Computed values

compound & symmetry & case & theory & hole mass (harmonic mean over directions) [m_e] \\
\hline
orthorhombic SnGeN$_{2}$ & #46 & +1.5% biaxial (001) strain at constant perpendicular cell length & r2SCAN & 0.571 \\